According to HSE06 on r2SCAN geometries, an In atom (neighbours O at 2.08, 2.12, 2.14 and 2.20 Å; nearest metal Ga at 3.01 Å; 5.13 Å from the defect) with the most spin in its sphere at an O vacancy holding one H (charge 0; as H on metal; the missing O was bonded to 2 Ga and 2 Zn; nearest metals Zn at 1.7 Å, Zn at 2.0 Å, Ga at 2.2 Å, Ga at 2.4 Å and Zn at 3.4 Å) in am-InGaZnO4 (remark: not checked against measurements; a learned potential made the glass; this method's Ga and In couplings were 30 to 70% too small in two measured radicals; the isotropic part lacks core polarization; this form is never the stable one in HSE06) has an isotropic hyperfine constant A_iso of ¹¹⁵In of 1437 MHz, a principal hyperfine parameter A_ii of ¹¹⁵In (smallest in magnitude) of 1353 MHz, a principal ¹¹⁵In hyperfine coupling constant of intermediate magnitude of 1357 MHz and a principal hyperfine parameter A_ii of ¹¹⁵In (largest in magnitude) of 1601 MHz.
According to HSE06 on r2SCAN geometries, the metal with the most spin at an O vacancy holding one H (charge 0; with one electron trapped on metals) in amorphous indium gallium zinc oxide with an atomic ratio of In:Ga:Zn = 5:1:3 (remark: not checked against measurements; a learned potential made the glass; this method's Ga and In couplings were 30 to 70% too small in two measured radicals; the isotropic part lacks core polarization; such forms are almost never the stable ones; some sites may ionize in a larger cell; some sites aren't minima in HSE06; some sites ionize in HSE06) has an A_iso for ¹¹⁵In (mean, 4 In sites) of 3406 MHz, a ¹¹⁵In isotropic hyperfine constant A_iso (lowest of the 4 sites at which that atom is In) of 1559 MHz, an isotropic part of the ¹¹⁵In hyperfine tensor (highest across 4 sites where the atom concerned is In) of 5499 MHz and a spread (1σ) of the ¹¹⁵In Fermi contact coupling constant over 4 sites where that is In of 1619 MHz.
According to LAK on r2SCAN geometries, an In atom (neighbours O at 2.11, 2.11, 2.11, 2.16 and 2.17 Å; nearest metal In at 3.06 Å; 4.85 Å from the defect) at an O vacancy with one H 2.0 Å away (charge 0; as H on metal; the missing O was bonded to 2 In and 2 Zn; the metals nearest to the vacant site are In at 2.1 Å, In at 2.2 Å, Zn at 2.2 Å, Zn at 2.4 Å and Zn at 3.4 Å) in amorphous In-Ga-Zn oxide (In:Ga:Zn = 2:1:1) (remark: not checked against measurements; a learned potential made the glass; it may ionize in a larger cell; the isotropic part lacks core polarization; this form is never the stable one in HSE06) has an isotropic hyperfine constant A_iso of ¹¹⁵In of 94.0 MHz, a principal hyperfine parameter A_ii of ¹¹⁵In (smallest in magnitude) of 92.0 MHz, a principal ¹¹⁵In hyperfine coupling constant of intermediate magnitude of 92.0 MHz and a principal hyperfine parameter A_ii of ¹¹⁵In (largest in magnitude) of 97.0 MHz.
According to HSE06 on r2SCAN geometries, an In atom (neighbours O at 2.09, 2.12, 2.12, 2.18 and 2.47 Å; nearest metal Ga at 3.00 Å; 5.31 Å from the defect) at an O vacancy holding one H (charge 0; as H on metal; the missing O was bonded to 1 In and 2 Ga; nearest metals Ga at 1.7 Å, In at 2.2 Å, Ga at 2.4 Å, Ga at 3.4 Å and Ga at 3.8 Å) in amorphous indium gallium zinc oxide with an atomic ratio of In:Ga:Zn = 2:3:1 (remark: not checked against measurements; a learned potential made the glass; this method's Ga and In couplings were 30 to 70% too small in two measured radicals; the isotropic part lacks core polarization; this form is never the stable one in HSE06) has an isotropic hyperfine constant A_iso of ¹¹⁵In of 863 MHz, a principal hyperfine parameter A_ii of ¹¹⁵In (smallest in magnitude) of 821 MHz, a principal ¹¹⁵In hyperfine coupling constant of intermediate magnitude of 824 MHz and a principal hyperfine parameter A_ii of ¹¹⁵In (largest in magnitude) of 943 MHz.
At the LAK on r2SCAN geometries level, an In atom (neighbours O at 2.06, 2.12, 2.14 and 2.37 Å; nearest metal Zn at 2.80 Å; 1.93 Å from the defect) with the most spin in its sphere at an O vacancy with one H 3.1 Å away (charge 0; as H on metal; the missing O was bonded to 2 Ga and 1 Zn; the metals nearest to the vacant site are In at 1.9 Å, Zn at 2.2 Å, Ga at 2.7 Å, In at 3.0 Å and Ga at 3.1 Å) in amorphous indium gallium zinc oxide with an atomic ratio of In:Ga:Zn = 1:1:2 (remark: not checked against measurements; a learned potential made the glass; it may ionize in a larger cell; the isotropic part lacks core polarization; this form is never the stable one in HSE06) shows an isotropic hyperfine constant A_iso of ¹¹⁵In of 4163 MHz, a principal hyperfine parameter A_ii of ¹¹⁵In (smallest in magnitude) of 4076 MHz, a principal ¹¹⁵In hyperfine coupling constant of intermediate magnitude of 4083 MHz and a principal hyperfine parameter A_ii of ¹¹⁵In (largest in magnitude) of 4331 MHz.
According to LAK on r2SCAN geometries, an In atom (neighbours O at 2.03, 2.09, 2.14, 2.24 and 2.46 Å; nearest metal Ga at 3.19 Å; 2.17 Å from the defect) at an O vacancy with one H 2.3 Å away (charge 0; as H on metal; the missing O was bonded to 1 In and 2 Ga; the metals nearest to the vacant site are Ga at 1.7 Å, Ga at 2.0 Å, In at 2.2 Å, Zn at 3.1 Å and Ga at 3.2 Å) in amorphous indium gallium zinc oxide with an atomic ratio of In:Ga:Zn = 1:4:1 (remark: not checked against measurements; a learned potential made the glass; the isotropic part lacks core polarization; this form is never the stable one in HSE06) has an isotropic hyperfine constant A_iso of ¹¹⁵In of 152 MHz, a principal hyperfine parameter A_ii of ¹¹⁵In (smallest in magnitude) of 144 MHz, a principal ¹¹⁵In hyperfine coupling constant of intermediate magnitude of 145 MHz and a principal hyperfine parameter A_ii of ¹¹⁵In (largest in magnitude) of 166 MHz.
According to r2SCAN meta-GGA, an In atom (neighbours O at 2.06, 2.07, 2.10, 2.15 and 2.34 Å; nearest metal Ga at 2.97 Å; 4.13 Å from the defect) at an O vacancy with one H 3.1 Å away (charge 0; as H on metal; the missing O was bonded to 1 In, 1 Ga and 2 Zn; the metals nearest to the vacant site are Zn at 1.9 Å, In at 2.2 Å, In at 2.4 Å, Ga at 2.7 Å and Ga at 3.4 Å) in amorphous indium gallium zinc oxide with an atomic ratio of In:Ga:Zn = 4:2:3 (remark: not checked against measurements; a learned potential made the glass; it may ionize in a larger cell; this method's Ga and In couplings were 30 to 70% too small in two measured radicals; the isotropic part lacks core polarization; this form is never the stable one in HSE06) has an isotropic hyperfine constant A_iso of ¹¹⁵In of 133 MHz, a principal hyperfine parameter A_ii of ¹¹⁵In (smallest in magnitude) of 129 MHz, a principal ¹¹⁵In hyperfine coupling constant of intermediate magnitude of 130 MHz and a principal hyperfine parameter A_ii of ¹¹⁵In (largest in magnitude) of 139 MHz.
At the LAK on r2SCAN geometries level, an In atom (neighbours O at 2.14, 2.14, 2.17, 2.20, 2.25 and 2.25 Å; nearest metal Zn at 2.89 Å; 5.0 Å from the defect) at an O vacancy holding one H (charge 0; as H on metal; the missing O was bonded to 1 In, 1 Ga and 1 Zn; nearest metals Zn at 1.7 Å, Ga at 1.8 Å, In at 2.3 Å, Zn at 3.4 Å and Zn at 3.5 Å) in amorphous indium gallium zinc oxide with an atomic ratio of In:Ga:Zn = 5:1:6 (remark: not checked against measurements; a learned potential made the glass; it may ionize in a larger cell; the isotropic part lacks core polarization; this form is never the stable one in HSE06) shows an isotropic hyperfine constant A_iso of ¹¹⁵In of 94.0 MHz, a principal hyperfine parameter A_ii of ¹¹⁵In (smallest in magnitude) of 88.0 MHz, a principal ¹¹⁵In hyperfine coupling constant of intermediate magnitude of 89.0 MHz and a principal hyperfine parameter A_ii of ¹¹⁵In (largest in magnitude) of 105 MHz.
At the r2SCAN meta-GGA level, an In atom (neighbours O at 2.08, 2.12, 2.15, 2.20 and 2.43 Å; nearest metal Ga at 3.12 Å; 2.33 Å from the defect) at an O vacancy with one H 2.6 Å away (charge 0; as H on metal; the missing O was bonded to 2 In and 1 Ga; the metals nearest to the vacant site are Ga at 1.9 Å, In at 2.3 Å, In at 2.3 Å, Ga at 3.0 Å and In at 3.4 Å) in amorphous In-Ga oxide (In:Ga = 3:1) (remark: not checked against measurements; a learned potential made the glass; this method's Ga and In couplings were 30 to 70% too small in two measured radicals; the isotropic part lacks core polarization; this form is never the stable one in HSE06) shows an isotropic hyperfine constant A_iso of ¹¹⁵In of 208 MHz, a principal hyperfine parameter A_ii of ¹¹⁵In (smallest in magnitude) of 198 MHz, a principal ¹¹⁵In hyperfine coupling constant of intermediate magnitude of 199 MHz and a principal hyperfine parameter A_ii of ¹¹⁵In (largest in magnitude) of 226 MHz.
According to LAK on r2SCAN geometries, an In atom (neighbours O at 2.06, 2.13, 2.16, 2.17 and 2.25 Å; nearest metal Zn at 3.05 Å; 5.23 Å from the defect) at an O vacancy holding one H (charge 0; as H on metal; the missing O was bonded to 2 Ga and 1 Zn; nearest metals Ga at 1.7 Å, Zn at 1.9 Å, Ga at 2.3 Å, Zn at 3.0 Å and In at 3.4 Å) in amorphous indium gallium zinc oxide with an atomic ratio of In:Ga:Zn = 2:1:2 (remark: not checked against measurements; a learned potential made the glass; it may ionize in a larger cell; the isotropic part lacks core polarization; this form is never the stable one in HSE06) has an isotropic hyperfine constant A_iso of ¹¹⁵In of 137 MHz, a principal hyperfine parameter A_ii of ¹¹⁵In (smallest in magnitude) of 136 MHz, a principal ¹¹⁵In hyperfine coupling constant of intermediate magnitude of 136 MHz and a principal hyperfine parameter A_ii of ¹¹⁵In (largest in magnitude) of 138 MHz.
According to LAK on r2SCAN geometries, an In atom (neighbours O at 2.01, 2.10, 2.12 and 2.65 Å; nearest metal In at 3.09 Å; 2.46 Å from the defect) with the most spin in its sphere at an O vacancy holding one H (charge 0; as H on metal; the missing O was bonded to 4 In; nearest metals In at 2.4 Å, In at 2.5 Å, In at 2.5 Å, In at 2.5 Å and In at 2.6 Å) in am-In2O3 (remark: not checked against measurements; a learned potential made the glass; it may ionize in a larger cell; the isotropic part lacks core polarization; this form is never the stable one in HSE06) has an isotropic hyperfine constant A_iso of ¹¹⁵In of 3417 MHz, a principal hyperfine parameter A_ii of ¹¹⁵In (smallest in magnitude) of 3329 MHz, a principal ¹¹⁵In hyperfine coupling constant of intermediate magnitude of 3332 MHz and a principal hyperfine parameter A_ii of ¹¹⁵In (largest in magnitude) of 3591 MHz.
At the HSE06 on r2SCAN geometries level, an In atom (neighbours O at 2.07, 2.08, 2.15 and 2.18 Å; nearest metal In at 3.16 Å; 1.89 Å from the defect) with the most spin in its sphere at an O vacancy with one H 4.0 Å away (charge 0; as H on metal; the missing O was bonded to 3 In and 1 Ga; the metals nearest to the vacant site are In at 1.8 Å, In at 1.9 Å, In at 2.5 Å, In at 3.3 Å and In at 3.4 Å) in amorphous indium gallium zinc oxide with an atomic ratio of In:Ga:Zn = 4:1:1 (remark: not checked against measurements; a learned potential made the glass; it may ionize in a larger cell; this method's Ga and In couplings were 30 to 70% too small in two measured radicals; the isotropic part lacks core polarization; this form is never the stable one in HSE06) shows an isotropic hyperfine constant A_iso of ¹¹⁵In of 1840 MHz, a principal hyperfine parameter A_ii of ¹¹⁵In (smallest in magnitude) of 1779 MHz, a principal ¹¹⁵In hyperfine coupling constant of intermediate magnitude of 1784 MHz and a principal hyperfine parameter A_ii of ¹¹⁵In (largest in magnitude) of 1957 MHz.